rev-vdW-DF2 run on Sb2Sc2Se3Te3 [R3m] (remark: doubtful: the gap is so narrow that the bands may be inverted) finished: hole mass (harmonic mean over directions) = 0.183 m_e
DFT-LDA run on GeC (germanium carbide) [No. 156], (0001) plane strained biaxially by -2% finished: density of states within about 0.2 eV of the Fermi level = 0.185 states/eV per atom